formula, case, method, Δz of SiO at 47.76 fs [Å], Δz of SiO at 63.71 fs [Å], Δz of SiO at 87.63 fs [Å], Δz of SiO at 124.79 fs [Å]
"β-Si3N4 (10-10), starting from the bare surface, with 3 O in place of 2 N at 6.0 per nm²", "recoil ejection of SiO from the surface, SiO incl. shared ligands, outward surface-normal recoil of 29.02 eV (one trajectory), 3 Si-O, 1 O-Si surface bonds, Si 2.42 Å below the top atom, 1.32 nm² cell, 0 K", r2SCAN molecular dynamics, 3.51, 4.03, 4.50, 5.00